Simulation summary

- CuLu2LiSe4 (P21/c, #14): r2SCAN meta-GGA theoretical density 6.66 g/cm^3, decomposition energy (negative if stable) 42 meV atom⁻¹, cohesive energy per atom 4.63 eV/atom